Simulation summary

crystal, symmetry, theory, remark, result
TaNbAsP, No. 44, rev-vdW-DF2, doubtful, Fermi velocity averaged over the Fermi surface 3.143 10⁵ m/s
indium bismuthide, No. 129, DFT-LDA, -, Fermi velocity averaged over the Fermi surface 6.331 10⁵ m/s
GaAl, Aem2, DFT-LDA, doubtful, Fermi velocity averaged over the Fermi surface 7.017 10⁵ m/s
NiAs-type vanadium phosphide, -, DFT (PBE), doubtful, Fermi velocity averaged over the Fermi surface 2.473 10⁵ m/s
dhcp lanthanum, -, DFT (PBE), doubtful, Fermi velocity averaged over the Fermi surface 2.350 10⁵ m/s
L10 NiCu, No. 123, DFT (PBEsol), -, Fermi velocity averaged over the Fermi surface 3.037 10⁵ m/s
barium monosilicide, No. 63, BLYP, doubtful, Fermi velocity averaged over the Fermi surface 3.149 10⁵ m/s
Li2CaSi, P4/mmm, PBEsol+D3(BJ), -, Fermi velocity averaged over the Fermi surface 3.741 10⁵ m/s
CsCl-type cobalt monosilicide, -, DFT (PBE), doubtful, Fermi velocity averaged over the Fermi surface 2.433 10⁵ m/s
TiMoP2, No. 44, DFT (PBE), -, Fermi velocity averaged over the Fermi surface 2.871 10⁵ m/s; polycrystalline shear modulus in the Voigt-Reuss-Hill approximation 104.5 GPa; E_VRH 262.2 GPa; Poisson's ratio (Voigt–Reuss–Hill average) 0.254; longitudinal wave velocity of the polycrystalline aggregate 7.413 km s⁻¹; transverse sound velocity vt of the polycrystalline aggregate 4.256 km s⁻¹
WC-type zirconium monotelluride, -, DFT (PBEsol), -, Fermi velocity averaged over the Fermi surface 2.610 10⁵ m/s
PtTe, No. 194, r2SCAN meta-GGA, doubtful, Fermi velocity averaged over the Fermi surface 6.514 10⁵ m/s
TiMnZnPb, No. 25, DFT (PBEsol), doubtful, Fermi velocity averaged over the Fermi surface 2.473 10⁵ m/s
NiCu2, I4/mmm, PW91, -, Fermi velocity averaged over the Fermi surface 4.398 10⁵ m/s
MgPb, No. 51, r²SCAN+rVV10, -, Fermi velocity averaged over the Fermi surface 12.28 10⁵ m/s
InGaNSb, No. 156, DFT (PBEsol), doubtful, Fermi velocity averaged over the Fermi surface 3.924 10⁵ m/s
hcp rhenium, -, DFT (PBE), doubtful, Fermi velocity averaged over the Fermi surface 4.999 10⁵ m/s
Cu3Ni, Pm-3m, WC, doubtful, Fermi velocity averaged over the Fermi surface 4.833 10⁵ m/s
titanium monosilicide, No. 194, r2SCAN meta-GGA, -, Fermi velocity averaged over the Fermi surface 3.976 10⁵ m/s
GdLi, No. 221, DFT (PBEsol), -, Fermi velocity averaged over the Fermi surface 2.589 10⁵ m/s; largest local magnetic moment (spin contribution) 7.013 μ_B
Cu3Au-type PtNi3, -, DFT-LDA, doubtful, Fermi velocity averaged over the Fermi surface 2.137 10⁵ m/s
HfZrN2, No. 187, DFT (PBEsol), doubtful, Fermi velocity averaged over the Fermi surface 5.832 10⁵ m/s
titanium(II) sulfide, No. 187, DFT (PBE), -, Fermi velocity averaged over the Fermi surface 2.186 10⁵ m/s
CrB-type strontium monosilicide, -, PBE+rVV10L, doubtful, Fermi velocity averaged over the Fermi surface 3.588 10⁵ m/s